- Sn in place of one Ti atom 4.5 Å below the Ti(0001) surface: rev-vdW-DF2 (remark: magnetic, but relaxed without spin) vertical position of Sn above the clean surface's outermost atoms -4.45 Å, Sn off-centering distance 0.08 Å, distance from the tin atom to its nearest titanium neighbor 2.91 Å, Bader net atomic charge Q(Sn) -1.59 e, maximum host-atom displacement Δr_max 0.11 Å
- Sn substituted for one N atom 4.3 Å below the TiN(100) surface: rev-vdW-DF2 vertical position of Sn above the clean surface's outermost atoms -4.20 Å, Sn off-centering distance 0.10 Å, distance from the tin atom to its nearest titanium neighbor 2.37 Å, Bader net atomic charge Q(Sn) -0.62 e, maximum host-atom displacement Δr_max 0.43 Å